Simulation summary

Q: What does rev-vdW-DF2 give for the band of the O-H stretch of hydrogen-bonded OH bonded to Hf and Si (one mode per cell) at the reacting site before the step O-HfCl3* + O → O-HfOCl2* + Cl (earlier: HfCl4 binds at O-H and loses Cl as HCl) on α-cristobalite SiO2(101) surface with 4.9 single silanol groups per nm² (A_cell = 1.6 nm²)?
A: The mean length of the stretching bonds is 0.990 Å.